Task: estimate the HSE06 result for a Si dangling bond (backed by three C) with added NH2 near the interface of nitrided SiO2 on the polar faces of 4H-SiC (nitrided SiO2/4H-SiC interface 1 (Si face, (0001)), 0.7 Å into the 4H-SiC) (remark: one site in one model; the site was built around H, so may be tight; a lower structure may be missing; its depth differs with its charge; not checked against measurements).
Answer: NH2-radical binding energy (bound if >0), q = 0 before and after binding 4.43 eV, binding energy (positive if bound) relative to a free NH2 radical (Fermi level at the VBM of 4H-SiC) 2.90 eV, binding energy (positive if bound) relative to a free NH2 radical (Fermi level at mid-gap of 4H-SiC) 4.43 eV and binding energy (positive if bound) relative to a free NH2 radical (Fermi level at the CBM of 4H-SiC) 4.13 eV